Simulation summary

PBE gives Sn [#166] (remark: doubtful) an average Fermi velocity of 13.57 10⁵ m/s.
WC predicts that Al1 Ga1 In2 O6 [#146] (+0.8% biaxial strain in the (0001) plane) has an effective mass of electrons of 0.19 m_e.
r2SCAN predicts that Co1 O4 Sr1 Y1 [#65] (Amm2 order with 67% unlike pairs) (remark: doubtful: it includes the strain energy of another functional's geometry) has a ΔE$_{f}$ of -2.67 eV/atom.
PET-OMat-S (machine-learned potential) gives Cd3 Pb1 Te4 [#38] (remark: without LO-TO splitting) a highest optical phonon frequency at Γ of 128 cm-1.
PBE predicts that MgCd3S2Te2 [P3m1] (remark: doubtful: the gap is so narrow that the bands may be inverted) has a hole conductivity effective mass (directional harmonic mean) of 0.186 m_e.
SevenNet-l3i5 (machine-learned potential) predicts that Ga2 Ge1 Sn1 Ti2 [#99] has a B$_{0}$ of 84 GPa.
PBE predicts that Cl2 Gd1 P2 Ta1 [#166] has a largest atomic spin magnetic moment of 6.859 μB.
rigid-ion Morse (force field) gives Ba1 O6 Sr1 Ti2 [#6] (+1.6% biaxial strain in the (100) plane, other dimensions held) (remark: doubtful) an E(ε) − E(0) of 6.893 meV per atom and a mean in-plane stress (negative in compression) of 5.299 GPa.
PBEsol gives Ni3In2Sb2 [C2/m] (+3% biaxial strain in the (001) plane, other dimensions held) a DOS near E$_{F}$ (about ±0.2 eV) of 0.418 states/eV per atom, an E(ε) − E(0) of 20.68 meV per atom and a mean in-plane stress (negative in compression) of 5.892 GPa.
r²SCAN+rVV10 predicts that TaWS2Se2 [P3m1] (-1.5% biaxial strain in the (0001) plane) has an E(ε) − E(0) of 7.554 meV per atom and a mean in-plane stress (negative in compression) of -4.053 GPa.
HSE06 gives a sheet of WMoSe3Te (remark: doubtful) an ionization potential (IP) of 5.66 eV.
HSE06@PBE gives Al2 Ga1 In1 Se6 [#146] (+1% uniaxial strain along [11-20]) (remark: doubtful: the step to a band edge, which was taken from another method's bands, may not hold here) a theoretical E$_{gap}$ of 0.92 eV.
HSE06@PBE predicts that ordered Ge$_{0.25}$Si$_{0.75}$O$_{2}$ [#10] (-0.8% uniaxial strain along [100]) has a theoretical E$_{gap}$ of 5.94 eV.
PET-OMAD-S (machine-learned potential) predicts that As1 Ga1 In2 Sb2 [#44] has an elastic Debye temperature θ$_{D}$ of 207.8 K.
PBEsol0 gives ordered Sn$_{0.125}$Si$_{0.875}$ [#38] (-1% biaxial strain in the (001) plane) a theoretical E$_{gap}$ of 1.35 eV.
LDA gives L11 PdPt [#166] (+3% shear strain between [11-20] and [0001]) an average distance from each atom to its closest neighbor of 2.706 angstrom, a distance from palladium to the closest atom in its first coordination shell of 2.706 angstrom and a longest center-to-vertex distance in the Pd coordination polyhedron of 2.773 angstrom.